compound & symmetry & method & remark & ⟨ε∞⟩ & long-wavelength index of refraction (isotropic average) \\
\hline
MgHgZn2S4 (magnesium mercury zinc sulfide) & P-4m2 & DFT-PBEsol & doubtful & 6.313 & 2.513 \\